{"formula": "Hf₃Zr₃Ti₂N₈", "sg": "Cm", "case": "point defect V_N⁰ (next to 4 Hf, 1 Ti and 1 Zr), vs. pure elements, 48 atoms/cell", "xc": "DFT-HSE06", "remark": "doubtful: it includes the strain energy of another functional's geometry", "ΔEf [eV]": 3.4}
{"formula": "cinnabar (HgS)", "sg": "P3221", "case": "Cr substituting for Hg, 1 in 12", "xc": "rev-vdW-DF2+U", "net magnetic moment of the simulation cell (spin only) [Bohr magnetons]": 4.001, "largest atomic spin magnetic moment [Bohr magnetons]": 3.712}
{"formula": "CaRhN", "sg": "P4/mmm", "case": "Cl substituting for N, 1 in 8", "xc": "WC", "N(E) within ~0.4 eV of EF [states/eV per atom]": 0.450}
{"formula": "Ti₄Co₃Pd", "sg": "R3̄m", "xc": "DFT-PBEsol", "remark": "without LO-TO splitting", "highest phonon wavenumber at q = 0 (without LO–TO splitting) [cm⁻¹]": 267}
{"formula": "FrKCl₂", "sg": "R3̄m", "case": "point defect Ba_K, site fraction 1/7", "xc": "DFT-HSE06", "remark": "doubtful: it includes the strain energy of another functional's geometry", "substitution energy [eV]": 0.5}
{"formula": "Ti₄Co₅Cu (101) surface", "sg": "P4/mmm", "case": "8.7 Å thick", "xc": "DFT-PBEsol", "N(E) within ~0.2 eV of EF [states/eV per atom]": 0.812, "spin polarization P close to the Fermi level [%]": -6.90, "largest atomic spin magnetic moment [Bohr magnetons]": 0.985}
{"formula": "MnIrCoPb", "sg": "Imm2", "xc": "DFT-HSE06", "calculated electronic band gap [eV]": 0.0}
{"formula": "Ti₄CrGa₃ (100) surface", "sg": "I4/mmm", "case": "4.3 Å thick", "xc": "DFT-r2SCAN", "mean nearest-neighbour (NN) spacing [Å]": 2.559, "film thickness (nucleus to nucleus) [Å]": 2.647, "minimum distance between any two atoms [Å]": 2.365}
{"formula": "MgYRh₂SnSi", "sg": "C2/m", "xc": "optB88-vdW", "remark": "doubtful: it includes the strain energy of another functional's geometry", "formation enthalpy [eV/atom]": -0.6}
{"formula": "NbSe₂", "sg": "P6₃/mmc", "case": "point defect S_Se (site 2 of 2), site fraction 1/32", "xc": "HSE06+D3(BJ)", "remark": "doubtful: the cells may differ in a second way, such as a distortion that only some of them made, so their differences needn't come from the stated change", "N(E) within ~0.4 eV of EF [states/eV per atom]": 0.428}
{"formula": "Ti₂Pd₂GaBi", "sg": "I4̄2d", "xc": "optB88-vdW", "remark": "doubtful: it includes the strain energy of another functional's geometry", "formation enthalpy [eV/atom]": -0.4}
{"formula": "CsK₂Br₃ (010) surface", "sg": "Immm", "case": "3.4 Å thick", "xc": "TASK", "IP [eV]": 5.9}
{"formula": "Zr₃AlN", "sg": "Cmcm", "case": "point defect Hf_Zr (14-fold site), doped with 16.7% hafnium", "xc": "DFT-r2SCAN", "N(E) within ~0.4 eV of EF [states/eV per atom]": 0.531}
{"formula": "Y2NiGe3", "sg": "P6/mmm", "case": "Fe substituting for Ni, 1 in 4", "xc": "DFT-PBEsol", "N(E) within ~0.4 eV of EF [states/eV per atom]": 0.463, "spin polarization P close to the Fermi level [%]": -13.19, "largest atomic spin magnetic moment [Bohr magnetons]": 1.176}
{"formula": "VPd₆In", "sg": "P4/mmm", "case": "point defect Ti_V, site fraction 1/4", "xc": "PBEsol+DMFT", "largest local d moment surviving at long times in the paramagnet [Bohr magnetons]": 1.150, "max. instantaneous d moment [Bohr magnetons]": 2.198}
{"formula": "Sr3Ga3Ge2NbO14", "sg": "P321", "case": "Co substituting for Ga, 1 in 6", "xc": "r²SCAN+rVV10", "substitution energy [eV]": 2.7}